DFT results

compound & case & theory & remark & result \\
\hline
polar o-HfO$_{2}$ co-doped on the cation sublattice with La (12.5%) and W (6.25%) & mechanically free, single Hf$_{26}$La$_{4}$W$_{2}$O$_{64}$ SQS, monodomain, long axis as 1, polarization as 3, sign of P taken from the fluorite reference & HSE06 & not checked against measurements & 33 component of the piezoelectric strain tensor d -6.1 pm/V; 31 component of the piezoelectric strain tensor d -18.2 pm/V; 32 component of the piezoelectric strain tensor d 4.0 pm/V; 15 component of the piezoelectric strain tensor d -10.9 pm/V; 24 component of the piezoelectric strain tensor d -2.0 pm/V; effective thin-film piezoelectric constant d33,f, clamped in plane, along c -6.83 pm/V \\
calcium-doped Hf$_{0.5}$Zr$_{0.5}$O$_{2}$ in the polar Pca2_1 phase, Ca on 6.25% of cation sites with compensating V_O on 3.12% of O sites & mechanically free, single Hf$_{15}$Zr$_{15}$Ca$_{2}$O$_{62}$ SQS, monodomain, long axis as 1, polarization as 3, sign of P taken from the fluorite reference & PBEsol & not checked against measurements & 33 component of the piezoelectric strain tensor d -1.7 pm/V; 31 component of the piezoelectric strain tensor d -0.7 pm/V; 32 component of the piezoelectric strain tensor d -3.3 pm/V; 15 component of the piezoelectric strain tensor d -2.1 pm/V; 24 component of the piezoelectric strain tensor d 8.1 pm/V; effective thin-film piezoelectric constant d33,f, clamped in plane, along c -3.07 pm/V \\
wurtzite GaN with Li on 12.5% of the cation sites and Nb on 12.5% of the cation sites & stress-free, one quasi-random Ga36Li6Nb6N48 cell, single domain & r²SCAN+rVV10 & this method missed its lab check; the gap is narrow, which makes responses unsure; functionals disagree widely & 33 component of the piezoelectric strain tensor d 0.8 pm/V; effective thin-film piezoelectric constant d33,f, clamped in plane, along c -0.44 pm/V \\
wurtzite GaN doped with 50% Er on the cation sites & no applied stress, one SQS realization with cell contents Ga$_{24}$Er$_{24}$N$_{48}$, uniformly poled (one domain) & r²SCAN+rVV10 & this method missed its lab check; uncertain, as one strain is very soft & 33 component of the piezoelectric strain tensor d 35.5 pm/V; 31 component of the piezoelectric strain tensor d -14.8 pm/V; 15 component of the piezoelectric strain tensor d -3.0 pm/V \\
B/Y co-substituted wurtzite AlN with cation-site fractions of 4.17% B and 4.17% Y & no applied stress, one SQS realization with cell contents Al$_{44}$B$_{2}$Y$_{2}$N$_{48}$, uniformly poled (one domain) & r2SCAN & the same calculation in r2SCAN+rVV10 missed its lab check & 33 component of the piezoelectric strain tensor d 5.5 pm/V; 31 component of the piezoelectric strain tensor d -2.3 pm/V; 15 component of the piezoelectric strain tensor d -2.6 pm/V; effective thin-film piezoelectric constant d33,f, clamped in plane, along c 4.10 pm/V \\
wz-Zn$_{0.67}$Mg$_{0.33}$O alloyed with Se at an anion fraction of 2.08% & no applied stress, one SQS realization with cell contents Zn$_{32}$Mg$_{16}$O$_{47}$Se, uniformly poled (one domain) & r2SCAN & the same calculation in r2SCAN+rVV10 missed its lab check & 33 component of the piezoelectric strain tensor d 14.4 pm/V; 31 component of the piezoelectric strain tensor d -6.6 pm/V; 15 component of the piezoelectric strain tensor d -10.4 pm/V; effective thin-film piezoelectric constant d33,f, clamped in plane, along c 7.41 pm/V \\
polar orthorhombic (Pca21) Hf0.25Zr0.75O2 with Ce on 3.12% of the cation sites & stress-free, one quasi-random Zr24Hf7CeO64 cell, single domain, axis 1 the long one and 3 along the polarization as counted from fluorite & PBEsol & not checked against measurements & 33 component of the piezoelectric strain tensor d -2.7 pm/V; 31 component of the piezoelectric strain tensor d -2.2 pm/V; 32 component of the piezoelectric strain tensor d -2.8 pm/V; 15 component of the piezoelectric strain tensor d -2.7 pm/V; 24 component of the piezoelectric strain tensor d 9.1 pm/V; effective thin-film piezoelectric constant d33,f, clamped in plane, along c -4.33 pm/V \\
Ge-doped wurtzite GaN with Ge on 12.5% of cation sites and charge-compensating vacancies on 4.17% of cation sites & no applied stress, one SQS realization with cell contents Ga$_{40}$Ge$_{6}$N$_{48}$, uniformly poled (one domain) & HSE06 & the same calculation in r2SCAN+rVV10 missed its lab check & 33 component of the piezoelectric strain tensor d 2.8 pm/V; 31 component of the piezoelectric strain tensor d -1.3 pm/V; 15 component of the piezoelectric strain tensor d -3.1 pm/V; effective thin-film piezoelectric constant d33,f, clamped in plane, along c 2.13 pm/V \\
polar orthorhombic Hf$_{0.5}$Zr$_{0.5}$O$_{2}$ with Ge substituting for 3.12% of the cations & mechanically free, single Zr$_{16}$Hf$_{15}$GeO$_{64}$ SQS, monodomain, long axis as 1, polarization as 3, sign of P taken from the fluorite reference & HSE06 & not checked against measurements & 33 component of the piezoelectric strain tensor d -1.8 pm/V; 31 component of the piezoelectric strain tensor d -5.8 pm/V; 32 component of the piezoelectric strain tensor d -1.8 pm/V; 15 component of the piezoelectric strain tensor d -5.5 pm/V; 24 component of the piezoelectric strain tensor d 7.9 pm/V; effective thin-film piezoelectric constant d33,f, clamped in plane, along c -3.65 pm/V \\
Zn/Si co-substituted wurtzite AlN with cation-site fractions of 8.33% Zn and 8.33% Si & no applied stress, one SQS realization with cell contents Al$_{40}$Zn$_{4}$Si$_{4}$N$_{48}$, uniformly poled (one domain) & LDA & the same calculation in r2SCAN+rVV10 missed its lab check & 33 component of the piezoelectric strain tensor d 5.6 pm/V; 31 component of the piezoelectric strain tensor d -2.4 pm/V; 15 component of the piezoelectric strain tensor d -3.3 pm/V; effective thin-film piezoelectric constant d33,f, clamped in plane, along c 4.16 pm/V \\
ZrO$_{2}$ in the polar orthorhombic Pca2_1 structure with Al replacing 6.25% and Y replacing 6.25% of the cations, charge-balanced by vacancies on 3.12% of the O sites & mechanically free, single Zr$_{28}$Al$_{2}$Y$_{2}$O$_{62}$ SQS, monodomain, long axis as 1, polarization as 3, sign of P taken from the fluorite reference & r2SCAN & not checked against measurements; a more distorted form of the stress-free polar phase is lower & 33 component of the piezoelectric strain tensor d -3.5 pm/V; 31 component of the piezoelectric strain tensor d -4.9 pm/V; 32 component of the piezoelectric strain tensor d -1.8 pm/V; 15 component of the piezoelectric strain tensor d -5.5 pm/V; 24 component of the piezoelectric strain tensor d 10.9 pm/V; effective thin-film piezoelectric constant d33,f, clamped in plane, along c -5.29 pm/V \\
wurtzite ZnO with S on 2.08% of the anion sites & stress-free, Zn48O47S cell, single domain & r²SCAN+rVV10 & this method missed its lab check & 33 component of the piezoelectric strain tensor d 12.4 pm/V; 31 component of the piezoelectric strain tensor d -6.2 pm/V; 15 component of the piezoelectric strain tensor d -14.3 pm/V; effective thin-film piezoelectric constant d33,f, clamped in plane, along c 5.91 pm/V \\
wurtzite AlN with Si on 2.08% of the cation sites and C on 2.08% of the anion sites & stress-free, one quasi-random Al47SiCN47 cell, single domain & r²SCAN+rVV10 & this method missed its lab check & 33 component of the piezoelectric strain tensor d 5.1 pm/V; 31 component of the piezoelectric strain tensor d -2.1 pm/V; 15 component of the piezoelectric strain tensor d -2.5 pm/V; effective thin-film piezoelectric constant d33,f, clamped in plane, along c 3.92 pm/V \\
Hf$_{0.5}$Zr$_{0.5}$O$_{2}$:(Sc,F) in the polar Pca2₁ phase, 6.25% cation-site Sc and 3.12% anion-site F & mechanically free, single Hf$_{15}$Zr$_{15}$Sc$_{2}$O$_{62}$F$_{2}$ SQS, monodomain, long axis as 1, polarization as 3, sign of P taken from the fluorite reference & HSE06 & not checked against measurements & 33 component of the piezoelectric strain tensor d -1.4 pm/V; 31 component of the piezoelectric strain tensor d -4.1 pm/V; 32 component of the piezoelectric strain tensor d -2.0 pm/V; 15 component of the piezoelectric strain tensor d -4.0 pm/V; 24 component of the piezoelectric strain tensor d 5.6 pm/V; effective thin-film piezoelectric constant d33,f, clamped in plane, along c -3.11 pm/V \\
La-doped wurtzite ZnO with La on 4.17% of cation sites and charge-compensating vacancies on 2.08% of cation sites & no applied stress, one SQS realization with cell contents Zn$_{45}$La$_{2}$O$_{48}$, uniformly poled (one domain) & PBEsol & the same calculation in r2SCAN+rVV10 missed its lab check & 33 component of the piezoelectric strain tensor d 13.1 pm/V; 31 component of the piezoelectric strain tensor d -6.2 pm/V; 15 component of the piezoelectric strain tensor d -13.0 pm/V; effective thin-film piezoelectric constant d33,f, clamped in plane, along c 6.89 pm/V \\
B/Lu co-substituted wurtzite AlN with cation-site fractions of 4.17% B and 4.17% Lu & no applied stress, one SQS realization with cell contents Al$_{44}$B$_{2}$Lu$_{2}$N$_{48}$, uniformly poled (one domain) & PBEsol & the same calculation in r2SCAN+rVV10 missed its lab check & 33 component of the piezoelectric strain tensor d 6.5 pm/V; 31 component of the piezoelectric strain tensor d -2.7 pm/V; 15 component of the piezoelectric strain tensor d -3.1 pm/V; effective thin-film piezoelectric constant d33,f, clamped in plane, along c 4.68 pm/V \\
wurtzite AlN with Nd on 33.3% of the cation sites & stress-free, one quasi-random Al32Nd16N48 cell, single domain & r2SCAN & the same calculation in r2SCAN+rVV10 missed its lab check & 33 component of the piezoelectric strain tensor d 11.1 pm/V; 31 component of the piezoelectric strain tensor d -5.8 pm/V; 15 component of the piezoelectric strain tensor d -10.8 pm/V; effective thin-film piezoelectric constant d33,f, clamped in plane, along c 5.91 pm/V \\
antimony-doped ZrO$_{2}$ in the polar Pca2_1 phase, Sb on 12.5% of cation sites with compensating V_O on 3.12% of O sites & mechanically free, single Zr$_{28}$Sb$_{4}$O$_{62}$ SQS, monodomain, long axis as 1, polarization as 3, sign of P taken from the fluorite reference & r²SCAN+rVV10 & not checked against measurements; uncertain, as one strain is very soft; functionals disagree widely & 33 component of the piezoelectric strain tensor d -6.6 pm/V \\
layer-ordered wurtzite GaN with Sc on 25% of cation sites, all in every second (0001) cation layer & σ = 0, Ga$_{36}$Sc$_{12}$N$_{48}$ supercell, monodomain & PBEsol & the same calculation in r2SCAN+rVV10 missed its lab check & 33 component of the piezoelectric strain tensor d 6.3 pm/V; 31 component of the piezoelectric strain tensor d -2.7 pm/V; 15 component of the piezoelectric strain tensor d -4.5 pm/V; effective thin-film piezoelectric constant d33,f, clamped in plane, along c 4.15 pm/V \\
wurtzite Al$_{0.75}$Sc$_{0.25}$N doped with 8.33% Lu on the cation sites & no applied stress, one SQS realization with cell contents Al$_{32}$Sc$_{12}$Lu$_{4}$N$_{48}$, uniformly poled (one domain) & r2SCAN & the same calculation in r2SCAN+rVV10 missed its lab check & 33 component of the piezoelectric strain tensor d 18.1 pm/V; 31 component of the piezoelectric strain tensor d -6.8 pm/V; 15 component of the piezoelectric strain tensor d -2.5 pm/V; effective thin-film piezoelectric constant d33,f, clamped in plane, along c 10.37 pm/V \\
polar orthorhombic (Pca21) ZrO2 with La on 12.5% of the cation sites and compensating vacancies on 3.12% of the O sites, with the dopants clustered on neighbouring sites & stress-free, Zr28La4O62 cell, single domain, axis 1 the long one and 3 along the polarization as counted from fluorite & PBEsol & not checked against measurements; the polar phase is strongly distorted; uncertain, as one strain is very soft & 33 component of the piezoelectric strain tensor d 4.1 pm/V; 31 component of the piezoelectric strain tensor d 5.2 pm/V; 32 component of the piezoelectric strain tensor d -4.6 pm/V; 15 component of the piezoelectric strain tensor d 10.9 pm/V; 24 component of the piezoelectric strain tensor d 18.1 pm/V \\
orthorhombic Pca2_1 ZrO$_{2}$:La (6.25% of cation sites) with compensating vacancies on 1.56% and additional uncompensated vacancies on 1.56% of the O sites & mechanically free, single Zr$_{30}$La$_{2}$O$_{62}$ SQS, monodomain, long axis as 1, polarization as 3, sign of P taken from the fluorite reference & PBEsol & not checked against measurements; the gap is narrow, which makes responses unsure & 33 component of the piezoelectric strain tensor d -3.5 pm/V; 31 component of the piezoelectric strain tensor d -1.7 pm/V; 32 component of the piezoelectric strain tensor d -3.7 pm/V; 15 component of the piezoelectric strain tensor d -3.7 pm/V; 24 component of the piezoelectric strain tensor d 9.2 pm/V; effective thin-film piezoelectric constant d33,f, clamped in plane, along c -5.35 pm/V \\
polar orthorhombic (Pca21) HfO2 with Al on 12.5% of the cation sites, Ti on 6.25% of the cation sites and compensating vacancies on 3.12% of the O sites & stress-free, one quasi-random Hf26Al4Ti2O62 cell, single domain, axis 1 the long one and 3 along the polarization as counted from fluorite & r2SCAN & not checked against measurements; the polar phase is strongly distorted; uncertain, as one strain is very soft & 33 component of the piezoelectric strain tensor d -5.0 pm/V; 31 component of the piezoelectric strain tensor d -8.2 pm/V; 32 component of the piezoelectric strain tensor d -0.1 pm/V; 15 component of the piezoelectric strain tensor d -14.9 pm/V; 24 component of the piezoelectric strain tensor d 11.1 pm/V \\
Mg/Zr co-substituted wurtzite GaN with cation-site fractions of 12.5% Mg and 12.5% Zr & no applied stress, one SQS realization with cell contents Ga$_{36}$Mg$_{6}$Zr$_{6}$N$_{48}$, uniformly poled (one domain) & HSE06 & the same calculation in r2SCAN+rVV10 missed its lab check & 33 component of the piezoelectric strain tensor d 9.0 pm/V; 31 component of the piezoelectric strain tensor d -3.5 pm/V; 15 component of the piezoelectric strain tensor d -3.1 pm/V; effective thin-film piezoelectric constant d33,f, clamped in plane, along c 6.16 pm/V \\